Crystal & Symmetry & Case & Theory & Remark & Result \\
\hline
substitutional N at the O site in amorphous InGaZnO4 & - & fourfold O site in the pristine host, with Zn at 1.91 Å and In at 2.16, 2.16 and 2.29 Å & HSE06 (relaxed in HSE06) & a learned potential made the glass; not checked against measurements, and a related check on crystals missed; one site in one model & (+1/0) thermodynamic transition level below the conduction band edge 1.36 eV; (0/−1) thermodynamic transition level below the conduction band edge 1.02 eV; (+1/−1) thermodynamic transition level above the valence band edge 1.33 eV; (+1/0) thermodynamic transition level above the valence band edge 1.17 eV; (0/−1) thermodynamic transition level above the valence band edge 1.50 eV \\
the gas-phase dissociative electron attachment e⁻ + Sc(OH)3 → Sc(OH)2⁻ + OH & - & - & PBE0-D3(BJ)//ωB97X-D3(BJ) & not checked against measurements & minimum energy thermochemically required for the reaction at 0 K 4.71 eV \\
interstitial N at the coincidence interface of tetragonal MoSi2(110) with Ta-terminated WC-type TaN(0001) & - & one solute atom per 0.71 nm², matched at 4:9 surface cells, rotated by 0.1°, TaN strained by 2.8% and 2.5% & r²SCAN & this method missed its lab check; an idealized interface, with no sites tried inside the TaN; the host has moments that may be an artifact; the conductor would break within itself first & Rice-Wang embrittlement energy per solute atom, signed negative for embrittlers and positive for cohesion enhancers, solute ending up on the TaN fracture surface -1.76 eV; change in work of separation per unit area, solute on the TaN fracture surface -0.40 J m-2 \\
TiN(111), with a full layer of O in the places of the next N, after adsorbing 9.7 F per nm² & - & removal of one surface atom as TiF(g), 0.93 nm² cell & r2SCAN+rVV10 & not checked against measurements; a rebuilt layer, which a real surface needn't reach; an upper bound & lowest removal energy found among the sites, with any ligands supplied by the surface 7.91 eV \\
an isolated pair of neutral F and Ne atoms & - & lowest electronic state found, relative to the separate atoms & scalar-relativistic ωB97M-V & not checked against measurements & two-body interaction energy at 2.2 Å separation 0.052 eV; two-body interaction energy at 2.4 Å separation 0.010 eV \\
amorphous multicomponent oxide with In, Ga and Zn cations in a mole ratio of 4:2:3 & - & O atom (bonded to 1 Ga and 3 Zn; 3.77 Å from the defect) at interstitial H (charge -1; as a hydroxyl; nearest metals In at 2.6 Å, In at 2.7 Å, In at 2.8 Å, In at 2.8 Å and Zn at 3.1 Å) & HSE06 on r2SCAN geometries & such values missed their lab check; a learned potential made the glass; it may ionize in a larger cell; metals trap two of the electrons, and in HSE06 such forms are almost never as stable as charge +1; includes a lasting rearrangement of the glass & ¹⁷O quadrupolar coupling constant C_Q 2.94 MHz \\
the gas-phase reaction SiHMe3 + HF → SiHMe2F + CH4 & - & - & PBE0-D3(BJ) & - & enthalpy of reaction at 298 K -136.9 kJ/mol; reaction entropy at 298 K and 1 bar 5 J/(mol K) \\
[Zr(NH2O)(OH)3(H2O)2] dissolved in water & - & distorted pentagonal bipyramidal, singlet, ligand bound by 1 O on N and 1 amine N; ligand, in any protonation state: hydroxylamine & ωB97M-V/SMD//B3LYP-D4 with no outer waters & - & Wiberg bond order from Zr to the ligand's O on N 0.65; Zr–ligand Wiberg bond order (amine N donor) 0.40; minimum Zr–OH Wiberg bond order 0.71; highest Wiberg bond index (WBI) between Zr and a hydroxide ligand 0.78; smallest Wiberg bond order among the Zr–OH2 bonds 0.21; largest Zr–water Wiberg bond order 0.24 \\
the gas-phase reaction IrF → Ir + F & - & - & a collision-limit estimate on r2SCAN-D4//PBE0-D3(BJ) & not checked against measurements; spin-orbit coupling is treated only roughly & log10 k∞ (s⁻¹), upper bound, 200 °C -28.4; log10 k∞ (s⁻¹), upper bound, 300 °C -20.8; log10 k∞ (s⁻¹), upper bound, 400 °C -15.4 \\
Si3N4 & - & recoiling N atom, β-Si3N4 structure, off the threefold axes, bonded to 3 Si, 182-atom cell at 0 K, kicked along [0.1 -0.05 -0.05 1], 38° from pointing at a bonded neighbour, on a line that passes 1.1 Å from the Si atom 1.4 Å ahead & r2SCAN molecular dynamics & - & highest kinetic energy reached by any atom except the primary knock-on atom after a recoil of 11.9 eV 1.8 eV; highest kinetic energy reached by any atom except the primary knock-on atom after a recoil of 14.3 eV 2.1 eV; highest kinetic energy reached by any atom except the primary knock-on atom after a recoil of 17.2 eV 2.4 eV; highest kinetic energy reached by any atom except the primary knock-on atom after a recoil of 18.8 eV 2.6 eV; highest kinetic energy reached by any atom except the primary knock-on atom after a recoil of 20.6 eV 2.7 eV \\
methyl-terminated OSG (SiCOH) with Me/Si ≈ 0.33 (Si30C10O55H30 cell) & - & one CO molecule & r2SCAN+rVV10 & not checked against measurements; the glass is a bond-switching model; in some cells a lower site may be missing & median lowest-site insertion energy E_ins (5 cells, free-gas reference, negative = bound) -0.26 eV; ZPE-corrected solution energy at the most stable site (relative to the free gas, negative if bound, median of 5 cells) -0.24 eV \\
methylated amorphous SiO2 (a model of SiOCH), with 2.8 Si-CH3 and 1.4 OH per nm² & - & MoOF4 adsorbed, 1.45 nm² cell, gas at 10 Pa & transition-state theory on rev-vdW-DF2//r2SCAN+rVV10 & not checked against measurements; one patch of a glass that a learned potential made; the slab may have a lower form & log10(equilibrium coverage) of the molecularly adsorbed species at 250 °C, as a fraction of sites and with reactions neglected -7.1 \\
otherwise H-terminated Si(001)-2×1 & - & band of the Si-Cl stretch of Cl bonded to Si (2 modes per cell) at the reacting site after the step SiH2Cl2(g) → SiH2Cl* + Cl* (at the two atoms of one dimer (bare Si and bare Ge)), 2.4 nm² surface cell & r2SCAN+rVV10 & not checked against measurements; this method's intensities are noisy on Si and Ge, and weak ones by twofold or more; the product may have lower forms & surface-normal component of the infrared intensity per cell 57 km/mol \\
sinoite (disilicon dinitride oxide) & - & Zn substituting for Si, charge 0, spin 1, about C1 symmetry, nucleus: N with 2 Si at 1.73 to 1.74 Å and 1 Zn at 1.99 Å, with the most spin, mean of 2 alike & PBEsol on HSE06 geometries & - & isotropic hyperfine parameter A_iso of ¹⁴N 8.05 MHz; b(¹⁴N) in A∥ = a + 2b 12.6 MHz; CQ(¹⁴N) 2.79 MHz; Voronoi spin population of the atom 0.566 electrons \\
nickel monoaluminide & No. 221 & off-stoichiometric, +0.2 at.% Al & PBEsol + transition-state theory with r2SCAN vibrations & the same calculation in r2SCAN missed its lab check on diffusion in compounds; a lower path may exist & Ea(Df.u., 300 °C) for net transport of whole formula units, non-tracer 3.31 eV; log10 D of whole formula units (D in cm²/s, net transport, not tracer) at 100 °C -45.5; log10 D of whole formula units (D in cm²/s, net transport, not tracer) at 300 °C -30.4; log10 D of whole formula units (D in cm²/s, net transport, not tracer) at 400 °C -26.0 \\
wurtzite GaN(0001) film sandwiched between Ta-terminated TaN(111) electrodes under short-circuit conditions & - & 8 cation layers thick, rock-salt TaN strained to match the film, single domain & self-consistent HSE06 on r2SCAN+rVV10 geometries & not checked against measurements; an interface reacted; a band edge is near the Fermi level in r2SCAN+rVV10, so carriers may spill into the film; a hybrid is unreliable in the metal & out-of-plane electric field Ez inside the film (negative if antiparallel to P) -1.8 MV/cm \\
hydrogenated amorphous silicon carbonitride (a-SiCN:H, 39 at.% H, Si36N22C28H54 cell) & - & reaction Si-N + H2 → Si-H + H-N of one molecule with one Si-N bond, attack at Si bearing 1 N and 3 C, one 1.77 Å bond chosen as representative, leaving N attached to 3 Si with its other bonds 113° and 119° from it & rev-vdW-DF2 on r2SCAN+rVV10 geometries & not checked against measurements; the glass is a bond-switching model & relative energy ΔE of the reactant complex (free gas + empty glass = 0) -0.11 eV \\
gaseous CuCl(C2H4) & - & name: chloro(ethylene)copper & ωB97X-D3(BJ) & - & zero-point energy correction 1.497 eV; lowest harmonic vibrational frequency 80 1/cm; harmonic wavenumber of the highest-frequency mode 3257 1/cm \\
dissociative ionization of gaseous Te(SH) to Te + SH⁺ + 2 e⁻ by electron impact & - & - & ωB97M-V//ωB97X-D3(BJ) & not checked against measurements & minimum energy thermochemically required for the reaction at 0 K 12.65 eV \\
polar Pca2_1 Hf0.5Zr0.5O2(001) slab between the (110) faces of two tungsten electrodes shorted together & - & 8 cation planes thick, ordered alloy, bcc W strained to fit the film, abrupt single-domain model, polarization counted from cubic fluorite, with 1/2 O removed for each outermost cation at its top interface, polarized toward the top interface & PBEsol with a finer k-mesh on r2SCAN+rVV10 geometries & the same calculation in HSE06 missed its lab check & electron Schottky barrier height with polarization pointing away from the interface 1.31 eV; electron barrier height for polarization directed toward the interface 0.88 eV; Φp (P pointing away from the interface) 2.74 eV; hole Schottky barrier height with polarization pointing toward the interface 3.17 eV \\
wurtzite AlN with Zn on 25% of the cation sites and Ti on 25% of the cation sites & - & stress-free, one quasi-random Al24Zn12Ti12N48 cell, single domain & HSE06 & the same calculation in r2SCAN+rVV10 missed its lab check & piezo coefficient d33 8.8 pm/V; piezo coefficient d31 -3.4 pm/V; piezo coefficient d15 -2.0 pm/V; piezoelectric strain coefficient d33,f of a laterally clamped film, along c 5.69 pm/V \\
monoclinic (P21/c) Hf0.5Zr0.5O2 with Ga on 12.5% of the cation sites and compensating vacancies on 3.12% of the O sites & - & clamped to the polar phase's (111) plane at 0% biaxial strain, in its own lowest orientation, one quasi-random Hf14Zr14Ga4O62 cell & r2SCAN+rVV10 & not checked against measurements; the monoclinic phase is strongly distorted & direction-averaged clamped-strain static permittivity 23.9; static relative permittivity perpendicular to the film, strain fixed, long axis ~55° and twofold axis ~55° from the normal, normal in its acute angle 21.4; tr(ε∞)/3 4.60; smallest eigenvalue of the static εr tensor at zero strain change 16.8; intermediate principal value of the clamped static dielectric tensor 22.3; ε_max^S (static, largest principal value) 32.5 \\
rhodium silicide & No. 62 & Al substituting for Si & r²SCAN & - & relaxation volume V_rel calculated with a supercell of 192 lattice sites 1.7 Å3; minimum interatomic distance between the defect atom and Rh 2.46 Å; Bader charge of the Al defect atom 2.06 e \\
H_ad on free-standing ML 2H-MoTe2 & - & - & rev-vdW-DF2 & the same atoms are lower as another defect; not checked against measurements & binding energy of the free neutral atom to the sheet (positive if bound) 0.84 eV \\
gas-phase reaction Al(CH3CH(CH3)O)(CH3)2 + cyclo[OSiH2OSiH2OSiH2OSiH2] → Al(OSiH2OSiH2OSiH2OSiH2OCH(CH3)2)(CH3)2 & - & second reactant: a molecular model of a siloxane ring of four Si; surface modeled: silica & transition-state theory with Eckart tunneling on ωB97M-V//ωB97X-D3(BJ) & not checked against measurements; overstated, as the saddle lies below the reactants & log10 k at 100 °C (high-pressure limit, k in cm³ molecule⁻¹ s⁻¹) -9.6; log10 k at 200 °C (high-pressure limit, k in cm³ molecule⁻¹ s⁻¹) -9.6; log10 k at 300 °C (high-pressure limit, k in cm³ molecule⁻¹ s⁻¹) -10.2; log10 k at 400 °C (high-pressure limit, k in cm³ molecule⁻¹ s⁻¹) -11.2 \\
pentamolybdenum trisilicide & No. 140 & Si monovacancy & r2SCAN + transition-state theory with r2SCAN vibrations & this method missed its lab check on diffusion in compounds; a lower path may exist & log10 of the defect diffusivity in the basal plane in cm²/s at 300 °C -49.5 \\
polar orthorhombic Hf0.5Zr0.5O2 (space group 29) with cation-site Cd at 3.12% and compensating O vacancies on 1.56% of the O sublattice & - & unstressed, one Zr16Hf15CdO63 SQS, uniform polarization inversion, polar → tetragonal → reversed polar & HSE06 on r2SCAN+rVV10 geometries & not checked against measurements & ferroelectric switching barrier 46.9 meV per formula unit \\
zinc-blende SiGe & F-43m & P on Ge's site next to a vacancy of Si, an ordered alloy, charge -1, spin 1, about C3v symmetry, nucleus: Si with 4 Ge at 2.40 Å, 6.17 Å from the atom with the most spin, mean of 3 alike & PBEsol on HSE06 geometries & the ground state is unsure & Voronoi spin population of the atom 0.012 electrons \\
polar orthorhombic (Pca21) ZrO2 with Al on 6.25% of the cation sites, compensating vacancies on 1.56% of the O sites and uncompensated vacancies on 3.12% of the O sites & - & stress-free, one quasi-random Zr30Al2O61 cell & r²SCAN & not checked against measurements & computed bandgap (counting any defect levels) 1.1 eV \\
gallium(III) phosphide & No. 216 & Mn substituting for Ga at the P core of a 30° Shockley partial, Burgers vector 1/6⟨112⟩, line along ⟨110⟩, glide plane (111), core structure: glide set, with its core atoms paired along the line, one defect per 15.4 Å of line & r²SCAN & - & dNN(Mn), bulk, q = -1 2.4 Å; Lowdin charge of Mn, bulk defect in charge state -1 1.06 e; Hirshfeld μ(Mn), bulk site, charge state -1 4.25 Bohr magnetons \\
layered h-AlN (constrained flat) doped with 4.17 cat.% Be and with O on 4.17% of the anion sites & - & zero pressure, one Al46Be2N46O2 SQS & HSE06 on r2SCAN+rVV10 geometries & not checked against measurements & valence band top measured from that of the wurtzite phase, using anion alignment 1.15 eV; conduction band edge position relative to the wurtzite conduction band edge, aligned at the anions 0.33 eV \\
cobalt & No. 194 & cleavage along a (0001) plane doped with Sb at Co sites, antimony sheet concentration 4.78/nm², equivalent to 1 in every 4 primitive planar cells, neutral supercell, split at an interlayer distance of 1.98 Å & RPBE on rescaled PBEsol geometries & the same calculation in PBEsol missed its lab check & change in relaxed ideal work of fracture per Sb atom (energy at the new surface minus that in the bulk, negative if embrittling) -2.15 eV; change in relaxed work of separation ΔW_sep/W_sep,0 relative to the pure crystal -41.4 % \\